Simulation summary

Task: estimate the PBE result for CNRu2Ti2 in I-4m2 (remark: doubtful: it includes the strain energy of another functional's geometry).
Answer: formation energy -0.39 eV/atom